Calculated properties

Within DLPNO-CCSD(T)/CBS//B3LYP-D4 plus ωB97M-V/SMD solvation, the aqueous cleavage of the Si-H bond of SiH(CH3)2-H (a cluster model of hydrogen-rich SiC or SiCO) by HF (adduct-free direct pathway, 1 M etchant, 3 added explicit waters) (remark: this method missed its lab check) is found to have a Gibbs energy change ΔG for forming the prereaction complex from the separated reactants at 25 °C of 33.2 kJ mol⁻¹, a Gibbs energy of the activated complex minus that of the isolated reactants at 25 °C (Si–F formation and Si–H rupture with 4-fold hydrogen transfer) of 120.7 kJ mol⁻¹ and a Gibbs free energy change from the separated reactants to the product complex at 25 °C of -67.2 kJ mol⁻¹.
the product complex of the gas-phase reaction Hf(CH3)2Cp2 + SiCl(OSiH3)3 → Hf(CH3)2CpCl + Si(OSiH3)3(cyclo[CHCHCHCHCH]) (singlet; second reactant: a molecular model of a chloride; surface modeled: silica) was studied in PW6B95-D3(BJ)//ωB97X-D3(BJ) (remark: not checked against measurements), where its relative enthalpy at 298 K (vs. separated reactants) equals 27.6 kJ mol⁻¹.
Os on Al's site in α-Al2O3 [R-3c] (charge +2, spin 3/2, about C3 symmetry, nucleus: O with 3 Al at 1.90 to 2.07 Å and 1 Os at 1.91 Å, 1.91 Å from the atom with the most spin, mean of 3 alike) was studied in HSE06, where its smallest-magnitude principal value of the ¹⁷O hyperfine tensor equals 5.87 MHz, its oxygen-17 hyperfine interaction tensor eigenvalue with the middle absolute value equals -6.33 MHz, its ¹⁷O HFC principal value A_ii (greatest in magnitude) equals -12.6 MHz and its A_iso^core(¹⁷O) equals 7.05 MHz.
Within r2SCAN, Si3W5 [I4/mcm] (W5Si3-type, uniaxial tension along [001], other stress components relaxed) (remark: not checked against measurements; approximate; only a few wavevectors were tested) is found to have an elastic-instability-limited theoretical strength (true stress) of 15.5 GPa and an engineering strain at which the crystal first becomes unstable in tension of 5.9 %.
the aqueous conversion of [Cd(C2H3O2)(OH)(H2O)3] (distorted trigonal bipyramidal, singlet, ligand bound by 1 carboxyl O) to [Cd(C2H3O2)(OH)(H2O)2] (trigonal bipyramidal, singlet, ligand bound by 2 carboxyl O) (balanced by liquid water; ligand, in any protonation state: acetate) was studied in ωB97M-V/SMD//B3LYP-D4 with no outer waters (remark: not checked against measurements), where its standard Gibbs free energy change at 25 °C equals -7.2 kJ mol⁻¹.
the reaction cyclo[C(CH3)(SiH)CHCHCHCH]* → (MeCp)* + SiH* on Si-terminated ZrSi2(021) (axes c < a < b) was studied in harmonic transition-state theory on RPBE//rev-vdW-DF2, where its lg(k_fwd/s⁻¹) at 200 °C equals 11.6, its lg(k_fwd/s⁻¹) at 300 °C equals 12.1, its lg(k_fwd/s⁻¹) at 400 °C equals 12.4 and its log10 of the reverse rate constant in s⁻¹ at 300 °C, per site at unit coverages equals 4.3.
A S_N-Hf_Al pair in 2H-AlN (charge +1, spin 1/2, about Cs symmetry, nucleus: Al with 4 N at 1.86 to 1.90 Å, 3.23 Å from the atom with the most spin, mean of 2 alike) was studied in DD-PBE0 on HSE06 geometries (remark: the isotropic part lacks core polarization), where its a_iso(²⁷Al) equals 4.68 MHz and its axial part b of the aluminum-27 hyperfine interaction (A∥ = A_iso + 2b) equals 0.84 MHz.
Within PBEsol, a single Rh adatom on Rh(111) with a quarter monolayer of N (remark: not checked against measurements; the search for paths was incomplete; the added element's arrangement is assumed) is found to have an E_a for hopping along the fast-diffusion direction of 0.805 eV.